Computed values

Within hybrid DFT (HSE06), B4 ZnO ((10-10) in-plane biaxial strain of -3%, no out-of-plane cell relaxation) is found to have a min. optical phonon freq. at Γ (imag. as negative) of 89.19 cm-1.
Cd3MgS3Te in R3m was studied in DFT-PBEsol, where its incompressibility equals 53 GPa.
Sr4OSe3 in P4/mmm was studied in r2SCAN+D3(BJ) (remark: without LO-TO splitting), where its highest optical phonon frequency at Γ equals 313 cm-1.
Within r2SCAN+rVV10, Sr3V2O6 in I4/mmm is found to have a net magnetization of 0.33 Bohr magnetons per atom.